First-principles data

| formula | space group | case | functional | calculated minimum direct band gap [eV] |
|---|---|---|---|---|
| ordered Ba0.5Ca0.5TiO3 | Fm-3m, cubic | on the lattice of BaSrTi2O6 | PBE | 1.781 |
| lutetium calcium sulfide (Lu2CaS4) | Fd-3m, cubic | - | HSE06@PBE | 3.714 |
| ordered Cd0.75Zn0.25S0.5Se0.5 | Pm, monoclinic | +1.2% biaxial strain in the (001) plane | HSE06@PBE | 1.759 |
| Cd2ZrSiO6 | Fm-3m, cubic | on the lattice of Cd2TiSiO6 | r2SCAN | 1.073 |
| ordered W0.25Mo0.75Te2 | Imm2, orthorhombic | - | LDA | 0.897 |
| SnGeS4 | I-4 | - | PBE0@PBE | 3.740 |
| ordered Na0.25Li0.75H | Pmmm, orthorhombic | +1.5% biaxial strain in the (100) plane | PBEsol | 3.252 |
| TiSnO4 | Pnc2 | - | r²SCAN0 | 5.520 |
| ZnSiN2 | R3m, rhombohedral | -3% biaxial strain in the (0001) plane, other dimensions held | HSE06@PBE | 2.353 |
| NaYOS | Pmm2 | - | HSEsol | 2.952 |
| sodium vanadium oxide (Na3VO4) | I-42m, tetragonal | +2.4% biaxial strain in the (001) plane | PBE | 3.875 |
| marcasite-type OsSb2 | - | - | PBEsol | 0.779 |